Within r2SCAN+rVV10, the reaction O-H* + Hf(NMe2)4 → O-Hf(NMe2)3* + HNMe2 (Hf(NMe2)4 = tetrakis(dimethylamido)hafnium) at a full inhibitor layer of (dimethylamino)trimethylsilane (bound by SiMe3(NMe2) + H* → SiC3H9* + C2H7N; 2.7 per nm²), less one molecule per cell, on amorphous Al2O3 with 7.2 OH/nm² (in-plane cell area 1.11 nm²) (remark: one patch of a glass that a learned potential made; the slab has a lower form) is found to have a H–N distance between the reacting atoms in the transition state of 1.42 Å, a Hf–O distance between the reacting atoms in the transition state of 2.22 Å, an O–H distance between the reacting atoms in the transition state of 1.13 Å and a Hf–N distance between the reacting atoms in the transition state of 2.24 Å. Within r2SCAN+rVV10, the reaction O-H* + HfCp(NMe2)3 → O-Hf(C5H5)(NMe2)2* + HNMe2 (HfCp(NMe2)3 = (cyclopentadienyl)tris(dimethylamido)hafnium) at a full inhibitor layer of butanethiol (bound by BuSH + OH* → C4H9S* + H2O; 3.3 per nm²), less one molecule per cell, on amorphous HfO2 with 6.7 OH per nm² (1.19 nm² cell) (remark: an unconfirmed saddle; one patch of a glass that a learned potential made) is found to have a H–N distance between the reacting atoms in the transition state of 1.31 Å, a Hf–O distance between the reacting atoms in the transition state of 2.75 Å, an O–H distance between the reacting atoms in the transition state of 1.19 Å and a Hf–N distance between the reacting atoms in the transition state of 2.21 Å. The reaction N-H* + HfCp(NMe2)3 → N-Hf(C5H5)(NMe2)2* + HNMe2 (HfCp(NMe2)3 = (cyclopentadienyl)tris(dimethylamido)hafnium) at a full inhibitor layer of butyltrihydroxysilane (bound by Si(nBu)(OH)3 + NH2* → SiC4H11O3* + NH3; 3.4 per nm²), less one molecule per cell, on a-Si3N4 surface bearing 4.3 NH2 groups and 4.3 NH groups per nm² (in-plane cell area 1.16 nm²) was studied in r2SCAN+rVV10 (remark: an unconfirmed saddle; one patch of a glass that a learned potential made; the reference layer relaxed to a lower form; the slab has a lower form), where its shorter reacting H-N distance at the transition state equals 1.05 Å, its longer reacting H-N distance at the transition state equals 1.88 Å, its shorter reacting Hf-N distance at the transition state equals 2.25 Å and its longer reacting Hf-N distance at the transition state equals 2.95 Å. Within r2SCAN+rVV10, the reaction [C5H6O2]H* + HfCp(NMe2)3 → [C5H6O2]Hf(C5H5)(NMe2)2* + HNMe2 (HfCp(NMe2)3 = (cyclopentadienyl)tris(dimethylamido)hafnium) at a full inhibitor layer of acetylacetone (enol) (bound by Hacac → C5H7O2* + ½ H2; 2.5 per nm²), less one molecule per cell, on clean Ru(0001) surface (in-plane cell area 1.57 nm²) is found to have a H–N distance between the reacting atoms in the transition state of 2.01 Å, a Hf–O distance between the reacting atoms in the transition state of 3.61 Å, an O–H distance between the reacting atoms in the transition state of 0.99 Å and a Hf–N distance between the reacting atoms in the transition state of 2.09 Å. Within r2SCAN+rVV10, the reaction O-H* + Mo(NtBu)2(NMe2)2 → O-Mo(NtBu)2(NMe2)* + HNMe2 (Mo(NtBu)2(NMe2)2 = bis(tert-butylimido)bis(dimethylamido)molybdenum) at a full inhibitor layer of (dimethylamino)trimethylsilane (bound by SiMe3(NMe2) + H* → SiC3H9* + C2H7N; 2.8 per nm²) on amorphous SiO2 with 4.1 OH per nm² (1.45 nm² cell) (remark: one patch of a glass that a learned potential made; the slab has a lower form) is found to have a H–N distance between the reacting atoms in the transition state of 1.02 Å, a Mo–O distance between the reacting atoms in the transition state of 2.70 Å, an O–H distance between the reacting atoms in the transition state of 2.03 Å and a Mo–N distance between the reacting atoms in the transition state of 2.29 Å.